Computed values

DFT (PBEsol) run on MgBrAt (space group No. 12), isolated sheet, layer number N = 1 finished: ionization energy = 5.77 eV
r2SCAN meta-GGA run on RhZrAs(110) surface (space group No. 216), 8.5 Å slab finished: ionization energy = 3.90 eV